DFT results

CuCo2Zr3 (P4/mmm, no. 123) by vdW-DF3-opt1 → average DOS within approximately ±0.2 eV of the Fermi level 0.985 states/eV per atom
Mg4IrPtAl2 (P-6m2), at 6 GPa by mBEEF → average DOS within approximately ±0.2 eV of the Fermi level 0.418 states/eV per atom